DFT results

Within GGA-PBEsol, a (110)-oriented film of NiPdMn2 (thickness ≈ 8 Å, indices referred to the ordered cell, V substituted for the outermost Mn) is found to have a magnetic moment of 1.50 μB/atom. Within GGA-PBEsol, a P-on-Se substitution (next to 3 Cu and 1 Zn) in ZnCuSe2 in R3m (doped with 25% phosphorus) is found to have an a of 3.820 Å, a length of lattice vector c of 19.23 Å, a mean distance between the dopant and its 4 nearest neighbours of 2.303 Å and a volumetric strain based on volume per atom of -3.692 %. The (10-10) surface of CaCsBr3 in P6_3/mmc (13.4 Å thick film) was studied in GGA-PBEsol, where its E_surf equals 0.07 J/m². ordered In0.5Al0.5P in P-4m2 was studied in GGA-PBE, where its a equals 4.043 Å and its length of lattice vector c equals 5.727 Å. Within r²SCAN+rVV10, the (100) surface of ThSb2 in P4/nmm (10.9 Å thick film) (remark: doubtful: it includes the strain energy of another functional's geometry) is found to have an E_surf of 1.24 J/m². Within GGA-PBEsol, the (100) surface of RuO2 in P4_2/mnm (11.2 Å thick film) is found to have a DOS near EF (about ±0.2 eV) of 0.589 states/eV per atom. AgSrSeF in P4/nmm was studied in PBEsol+SOC, where its theoretical largest eigenvalue gap in the neighborhood of the Fermi level equals 0.826 eV and its theoretical ε(lowest unoccupied) − ε(highest occupied) equals 0.826 eV. Sr2BaCl6 in P-6 was studied in PBE+D4, where its mean atomic volume equals 26.9 A^3/atom.